Computed values

We ran r2SCAN, harmonic on Rb₂Pb₄O₇ (P1̄, #2) (element: Rb) and found that its one-dimensional root-mean-square displacement of rubidium at 298 K from r2SCAN is 0.134 Å.

We ran r²SCAN on the LiTiPd₆ (110) surface (P4/mmm, #123) and found that its surface energy per unit area is 1.65 J m⁻².